parallel bilayer of PtSe2 on ZrS2 in AbC CaB stacking, sites lettered from the bottom, anions in capitals, strained to a common lattice | rev-vdW-DF2 (remark: not checked against measurements) | electrostatic potential step (vacuum above minus below): 173.1 mV
amorphous HfO$_2$ with 6.7×10¹⁴ OH/cm², H2O adsorbed on a full inhibitor layer of (dimethylamino)trimethylsilane (bound by SiMe3(NMe2) + H* → SiC3H9* + C2H7N; 2.5 per nm²), 1.19 nm² cell, gas at 10 Pa | transition-state theory on ωB97M-V//r2SCAN+rVV10 (remark: r2SCAN+rVV10 missed its lab check on layers' densities and losses; one patch of a glass that a learned potential made) | log10 of the equilibrium fractional coverage by the intact molecule, ignoring reactions (250 °C): -3.0
reaction Mo(N(CH3)2)4(g) + 4 CH3OH(g) → Mo(s) + 4 HCN(g) + 4 CO(g) + 12 H2(g) + 4 CH3(g) | CCSD(T) with measured sublimation enthalpies | reaction enthalpy at 298 K: 13.84 eV
4H-silicon carbide, Ti substitutional on C (TiC), 4H polytype, hexagonal (h) C site, charge +2, Ti relaxed off the site, like an interstitial beside a vacancy, no free-carrier scattering, 1e20 defects/cm³, 300 K, relaxation-time approximation | HSE06 (partly with r2SCAN force constants) + T-matrix and Boltzmann transport (remark: the same calculation in r2SCAN missed its lab check on dopants that give free carriers; the defect's scattering is probably a little low; from a small supercell, whose images affect the defect strongly) | phonon frequency (below which 50% of the heat is carried): 2.4 THz | phonon mean free path (below which 50% of the heat is carried): 2300 nm
the reaction IrH(CO)* → IrH* + CO* on Ir(111) | harmonic transition-state theory on RPBE//rev-vdW-DF2 | log10 of the forward rate constant in s⁻¹ (200 °C): 7.1 | log10 of the forward rate constant in s⁻¹ (300 °C): 8.1 | log10 of the forward rate constant in s⁻¹ (400 °C): 8.7 | log10 of the backward rate constant in s⁻¹ (300 °C, per site at unit coverages): 10.2
an isolated pair of neutral Rb and Sn atoms, lowest electronic state found, spin-unrestricted | scalar-relativistic r2SCAN | expectation value of S² (0.3 Å apart): 3.79 | expectation value of S² (0.35 Å apart): 3.77 | expectation value of S² (0.4 Å apart): 3.75 | expectation value of S² (0.45 Å apart): 8.76 | expectation value of S² (0.5 Å apart): 3.76 | expectation value of S² (0.6 Å apart): 8.75
β-Si$_3$N$_4$(0001) with 6.0 NH$_2$/nm² and 6.0 NH/nm², band of the antisymmetric N-H stretch of NH2 bonded to Si (one mode per cell) at the reacting site after the step Mo(CO)6 → Mo(CO)5* + CO, 1.5 nm² cell | r2SCAN+rVV10 (remark: not checked against measurements; the product may have lower forms) | infrared intensity (per cell, field normal to the surface): 0.5 km/mol
silicon-rich amorphous SiN:H containing 13 at.% hydrogen (modeled as Si$_{52}$N$_{56}$H$_{16}$), reaction Si-N + H2O → Si-OH + H-N of one molecule with one Si-N bond, at one 1.71 Å bond picked as typical, with the attacked Si bonded to 4 N, and the leaving N to 3 Si at angles of 105° and 117° to the bond | r2SCAN+rVV10 (remark: the glass is a bond-switching model) | zero-point correction to the energy of the molecule beside the bond before it reacts (relative to the free gas and the empty glass): 0.07 eV
the gas-phase reaction WO2I2 + H2 → WO2HI + HI | r2SCAN-D4//PBE0-D3(BJ) (remark: not checked against measurements) | activation enthalpy at 298 K (one step, from separated reactants): 140.2 kJ/mol
amorphous SiO2 with 2.1 OSiMe3 and 2.1 OH per nm², surface Si atom (bonded to 4 O; 3.9 Å below the surface's top heavy atom) | r2SCAN+rVV10 (remark: one small patch, and a learned potential made the glass; the surface is metastable, as it has a lower form) | shortest bond length Si-O: 1.60 Å | longest bond length Si-O: 1.64 Å
the reaction SiBr* + H* → HBr* + Si* on Si-terminated NbSi2(10-12) | rev-vdW-DF2 (remark: not checked against measurements) | reaction energy (each species adsorbed separately): 1.60 eV
GaEt3 adsorbed on Si(100)-(2×1), with one F on each dimer atom, coverage 0.85 per nm², reacted: split into GaC4H10F (with F from the surface, unbound) and C2H5 (on Si), 1 Ga-C bond opened | HSE06-D3//r2SCAN+rVV10 (remark: not checked against measurements; other products may be lower) | reactive adsorption energy from the gas (negative if exothermic): -1.66 eV
substrate-free Hf$_{0.5}$Zr$_{0.5}$O$_2$ film with a thickness of 6 cation layers, cut parallel to the (100) plane of the polar Pca21 crystal, polar axis c, Hf and Zr in alternate planes, 1×2 cell, bare, doped with 1 Ti for Hf per 51 Å² cell, dopants in the outermost cation layer at the face with the lower vacuum level before doping | r2SCAN+rVV10 (remark: not checked against measurements) | mean effective coordination number of Ti: 4.3 | mean bond length of Ti: 1.872 Å | mean Bader charge of Ti: 2.24 e | mean change in the bond vectors far from the dopants: 0.01 Å
amorphous Ga-Zn oxide (Ga:Zn = 2:1), Zn atom (bonded to 4 O; 3.91 Å from the defect) at an O vacancy holding one H (charge -1; as H on metal; the missing O was bonded to 2 Ga and 1 Zn; nearest metals Ga at 1.4 Å, Zn at 1.5 Å, Ga at 2.1 Å, Zn at 3.1 Å and Ga at 3.3 Å) | r2SCAN (remark: not checked against measurements; a learned potential made the glass; metals trap two of the electrons, and in HSE06 such forms are almost never as stable as charge +1; without the cell's charged background, about 0.2 eV higher per unit of positive charge; with the core hole its sign may differ) | initial-state Zn 1s binding-energy shift (relative to its element's mean in the defect-free film): -0.12 eV | initial-state Zn 1s binding-energy shift (relative to the same atom without the defect): -0.20 eV
isolated Nb⁰–W⁰ atom pair, lowest electronic state found, relative to the separate atoms | scalar-relativistic LDA (remark: not checked against measurements; lacks spin-orbit coupling, which matters here) | interaction energy (1.1 Å apart): 123.6 eV | interaction energy (1.2 Å apart): 71.57 eV | interaction energy (1.3 Å apart): 39.51 eV | interaction energy (1.4 Å apart): 19.71 eV | interaction energy (1.5 Å apart): 7.667 eV | interaction energy (1.6 Å apart): 0.611 eV
process HF + SiHF$_2$(GeH$_3$) → SiHF$_3$ + GeH$_4$ in the aqueous phase, undissociated molecules at 1 mol/L in pure water, no explicit solvent | LC-ωPBE-D3(BJ)/SMD//B3LYP-D4 (remark: checked against only a few measurements; the continuum hydrates HF too weakly) | Gibbs energy of reaction at 25 °C: -127.5 kJ/mol
NH$_3$* → NH$_2$* + H* on Ru(0001) precovered with 7.9 O/nm², 1.02 nm² cell | RPBE//rev-vdW-DF2 | activation barrier from the adsorbed reactant: 1.85 eV | reverse activation barrier from the separately adsorbed products: 0.97 eV | energy of the transition state relative to the gas-phase reactant: 1.02 eV | energy of the transition state less that on the clean surface, both relative to the gas: 0.30 eV
amorphous Al$_2$O$_3$ with 7.2×10¹⁴ OH/cm², reaction PH3 → PH2* + H*, 1.11 nm² cell | r2SCAN+rVV10 (remark: not checked against measurements; one patch of a glass that a learned potential made; the slab has a lower form) | reaction energy (from the separated reactants to the adsorbed products, with the surface annealed): 1.32 eV
YAG (Y3Al5O12) (space group Ia-3d), Mo on Al's site, on the 16a site with 6 O neighbours at a mean 1.92 Å, with the pure elements as reservoirs | r2SCAN with HSE06 band edges (remark: not checked against measurements) | formation energy with Fermi level in mid gap: 4.07 eV | most stable charge with Fermi level in mid gap: 1 e
amorphous indium gallium zinc oxide with an atomic ratio of In:Ga:Zn = 2:1:2, O atom (neighbours Zn at 1.95 Å (which has 4 O), Zn at 1.97 Å (5 O), Zn at 1.98 Å (3 O), In at 2.21 Å (4 O); 2.68 Å from the defect) at interstitial H (charge -1; as H on metal; nearest metals Zn at 1.6 Å, In at 2.0 Å, Zn at 2.8 Å, Zn at 3.5 Å and Zn at 3.6 Å) | HSE06 on r2SCAN geometries (remark: such values missed their lab check; a learned potential made the glass; usually not the lowest form at this charge) | quadrupole coupling C_Q of ¹⁷O: 3.07 MHz | field-gradient asymmetry η: 0.61
clean (100)-oriented TiN surface, tricarbonyl(trimethylenemethane)ruthenium adsorbed on a full inhibitor layer of butylphosphonic acid (bound by BuPO3H2 → PC4H10O3* + ½ H2; 5.6 per nm²), less one molecule per cell,, 1.78 nm² cell | optB88-vdW//r2SCAN+rVV10 (remark: not checked against measurements) | molecular adsorption energy (negative if bound): -0.69 eV
gaseous AlMe2Et, name: ethyldimethylaluminium | ωB97X-D3(BJ) | zero-point energy: 3.692 eV
N dangling bond (backed by two Si) with Se in place of the N near the interface of SiO2 on Si3N4, 6.0 Å into the amorphous Si3N4 from interface 2 | HSE06 (remark: one site in one model; the glass itself may hold the carrier; this method missed its lab check) | transition level above valence band of amorphous Si3N4 (+2/+1): 0.33 eV | transition level above valence band of amorphous Si3N4 (+1/0): 0.57 eV
the gas-phase reaction GaMe2(OiPr) + HF → GaMe2F + iPrOH | PBE0-D3(BJ) (remark: not checked against measurements) | reaction enthalpy at 298 K: -36.8 kJ/mol | reaction entropy at 298 K and 1 bar: 32 J/(mol K)